Calculated properties

Calculations on the band of the Mo-Cl stretch of Cl bonded to Mo (mixed with the wag of NH2 bonded to Si; 2 modes per cell) at the reacting site after the step N-H* + MoO2Cl2 → N-MoO2Cl* + HCl on Si(100)-(2×1) with coadsorbed NH2 and H (one pair per dimer, all NH2 along one edge of the dimer row) (in-plane cell area of 1.2 nm²) with DFT (PBEsol) (remark: the product may have lower forms) yield a bond length averaged over the stretching bonds of 2.269 Å.